| Formula | Case | Method | Remark | Result |
|---|---|---|---|---|
| isolated neutral Ga–Ta atom pair | b = 0 trajectory on the lowest electronic state found, as a function of relative translational energy | scalar-relativistic Hartree-Fock | not checked against measurements | r_min at 300 eV 0.881 Å; r_min at 1000 eV 0.658 Å; r_min at 3000 eV 0.4829 Å |
| an isolated pair of neutral Ag and Ta atoms | lowest electronic state found, head-on collision, by centre-of-mass energy | scalar-relativistic PBE0 | not checked against measurements | r_min at 300 eV 0.957 Å; r_min at 1000 eV 0.726 Å; r_min at 3000 eV 0.534 Å |
| isolated neutral Be–Ti atom pair | b = 0 trajectory on the lowest electronic state found, as a function of relative translational energy | scalar-relativistic ωB97M-V | not checked against measurements | r_min at 1 eV 1.851 Å; r_min at 3 eV 1.548 Å; r_min at 10 eV 1.151 Å; r_min at 30 eV 0.914 Å; r_min at 100 eV 0.678 Å; r_min at 300 eV 0.4599 Å |
| an isolated pair of neutral Mg and Os atoms | lowest electronic state found, head-on collision, by centre-of-mass energy | scalar-relativistic ωB97M-V | not checked against measurements; lacks spin-orbit coupling, which matters here | r_min at 1 eV 2.044 Å; r_min at 3 eV 1.850 Å; r_min at 10 eV 1.573 Å; r_min at 30 eV 1.294 Å; r_min at 100 eV 1.016 Å |
| isolated neutral C–Zr atom pair | b = 0 trajectory on the lowest electronic state found, as a function of relative translational energy | scalar-relativistic ωB97M-V | not checked against measurements | r_min at 1000 eV 0.3971 Å; r_min at 3000 eV 0.2515 Å |
| isolated neutral Ba–W atom pair | b = 0 trajectory on the lowest electronic state found, as a function of relative translational energy | scalar-relativistic r²SCAN | not checked against measurements | r_min at 300 eV 1.012 Å; r_min at 1000 eV 0.758 Å; r_min at 3000 eV 0.559 Å |
| an isolated pair of neutral P and I atoms | lowest electronic state found, head-on collision, by centre-of-mass energy | scalar-relativistic Hartree-Fock | not checked against measurements | r_min at 1000 eV 0.575 Å; r_min at 3000 eV 0.385 Å |
| isolated neutral P–Lu atom pair | b = 0 trajectory on the lowest electronic state found, as a function of relative translational energy | scalar-relativistic LDA | not checked against measurements | r_min at 1000 eV 0.564 Å; r_min at 3000 eV 0.3961 Å |